First-principles data

According to SOGGA, Ca8Pd6CuAg [Fmm2] (remark: doubtful: it includes the strain energy of another functional's geometry) has a ΔH_mix relative to Ca4Pd3Cu (Pmm2) and Ca4Pd3Ag (Pmm2) of 0.790 meV atom⁻¹.